PBEsol (partly with r2SCAN force constants) + T-matrix run on MgO [Fm-3m, No. 225], Fe-on-Mg substitution (Fe_Mg), charge +1, 5 unpaired electrons (remark: not checked against measurements; the defect's scattering is probably a little low; a weak resonance can come from the cell's size; leaves out scattering by the defect's spin or reorientation) finished: resonant frequency of phonon–defect scattering = 5.5 THz
HSE06 (partly with r2SCAN force constants) + T-matrix run on beta-Si3N4, Sn-on-Si substitution (Sn_Si), charge -2, Sn relaxed off the site, like an interstitial beside a vacancy (remark: not checked against measurements; the defect's scattering is probably a little low; a weak resonance can come from the cell's size; this method makes the pure crystal's conductivity far too high) finished: resonant frequency of phonon–defect scattering = 3.2 THz
PBEsol (partly with r2SCAN force constants) + T-matrix run on 4H-SiC [P63mc], In on Si's site, 4H polytype, hexagonal (h) Si site, charge -1 (remark: not checked against measurements; the defect's scattering is probably a little low; a weak resonance can come from the cell's size; from a small supercell, whose images affect the defect strongly) finished: resonant frequency of phonon–defect scattering = 4.2 THz
HSE06 (partly with r2SCAN force constants) + T-matrix run on corundum (Al2O3), Se-on-O substitution (Se_O), neutral (remark: not checked against measurements) finished: resonant frequency of phonon–defect scattering = 4.0 THz
r2SCAN + T-matrix run on zinc-blende GaAs [F-43m], Y on Ga's site, neutral (remark: not checked against measurements) finished: resonant frequency of phonon–defect scattering = 1.5 THz
PBEsol (partly with r2SCAN force constants) + T-matrix run on zinc-blende AlAs [F-43m, No. 216], Hf-on-Al substitution (Hf_Al), charge +1 (remark: not checked against measurements; the defect's scattering is probably a little low; a weak resonance can come from the cell's size) finished: resonant frequency of phonon–defect scattering = 1.6 THz
r2SCAN + T-matrix run on c-BN, In-on-B substitution (In_B), neutral (remark: not checked against measurements) finished: resonant frequency of phonon–defect scattering = 5.3 THz
r2SCAN + T-matrix run on diamond cubic Si, Ir substitutional (Ir_Si), neutral, 1 unpaired electron (remark: not checked against measurements; leaves out scattering by the defect's spin or reorientation; rough, as its electronic state depends on the k-points) finished: resonant frequency of phonon–defect scattering = 1.9 THz
r2SCAN + T-matrix run on C [Fd-3m], Nb on C's site, charge -1, 2 unpaired electrons (remark: not checked against measurements; leaves out scattering by the defect's spin or reorientation) finished: resonant frequency of phonon–defect scattering = 5.1 THz
r2SCAN + T-matrix run on alpha-BeO, Zn-on-Be substitution (Zn_Be), neutral (remark: not checked against measurements) finished: resonant frequency of phonon–defect scattering = 4.8 THz
HSE06 (partly with r2SCAN force constants) + T-matrix run on wurtzite AlN [P6_3mc, No. 186], H at an interstitial site (H_i), charge +1 (remark: not checked against measurements; the defect's scattering is probably a little low; a weak resonance can come from the cell's size; rough, as an atom is too loosely held to be harmonic) finished: resonant frequency of phonon–defect scattering = 3.3 THz
HSE06 (partly with r2SCAN force constants) + T-matrix run on c-BAs, Y-on-B substitution (Y_B), neutral, Y relaxed off the site, like an interstitial beside a vacancy (remark: not checked against measurements; from a small supercell, whose images affect the defect strongly) finished: resonant frequency of phonon–defect scattering = 2.6 THz
PBEsol (partly with r2SCAN force constants) + T-matrix run on GaInZnO4 [R3m, No. 160], Fe at an interstitial site (Fe_i), ordered model, charge +3, 5 unpaired electrons (remark: not checked against measurements; the defect's scattering is probably a little low; a weak resonance can come from the cell's size; leaves out scattering by the defect's spin or reorientation; the real, disordered material conducts heat much less well) finished: resonant frequency of phonon–defect scattering = 1.5 THz
PBEsol (partly with r2SCAN force constants) + T-matrix run on wurtzite GaN [P63mc], vacancy on N's site, charge +1 (remark: not checked against measurements; the defect's scattering is probably a little low; a weak resonance can come from the cell's size; a lower structure may have been missed; this charge state may not be the stable one) finished: resonant frequency of phonon–defect scattering = 2.6 THz
PBEsol (partly with r2SCAN force constants) + T-matrix run on zinc-blende GeSi, Mg-on-Si substitution (Mg_Si), ordered model, charge -2 (remark: not checked against measurements; the change in the bonds probably reaches beyond the atoms calculated; the real, disordered material conducts heat much less well) finished: resonant frequency of phonon–defect scattering = 1.9 THz
PBEsol (partly with r2SCAN force constants) + T-matrix run on rutile SnO2, W-on-Sn substitution (W_Sn), charge +2 (remark: not checked against measurements; the defect's scattering is probably a little low; a weak resonance can come from the cell's size; the change in the bonds probably reaches beyond the atoms calculated) finished: resonant frequency of phonon–defect scattering = 2.1 THz
r2SCAN + T-matrix run on zinc-blende InP [F-43m, No. 216], Ga-on-In substitution (Ga_In), neutral (remark: not checked against measurements) finished: resonant frequency of phonon–defect scattering = 2.9 THz
PBEsol (partly with r2SCAN force constants) + T-matrix run on diamond-cubic Ge [Fd-3m], Si on Ge's site, neutral (remark: not checked against measurements; the host's gap nearly or wholly closes in this functional) finished: resonant frequency of phonon–defect scattering = 3.3 THz
PBEsol (partly with r2SCAN force constants) + T-matrix run on B3 AlP, Mo-on-Al substitution (Mo_Al), charge +1, 2 unpaired electrons (remark: not checked against measurements; the defect's scattering is probably a little low; a weak resonance can come from the cell's size; leaves out scattering by the defect's spin or reorientation) finished: resonant frequency of phonon–defect scattering = 2.5 THz